DFT results

LDA run on Y5SbSe4 (space group C2/m), Br substitutional on Se (site 2 of 2), 1 out of 20 finished: DOS near EF (about ±0.4 eV) = 0.494 states/eV per atom